Sr2Mg(OH)6 [P2_1/c] by DFT-r2SCAN -> mh at 18° to the (100) plane normal 3.0 m_0, hole effective mass along the b axis 5.2 m_0, valence-band hole effective mass at an angle of 18° to c 14 m_0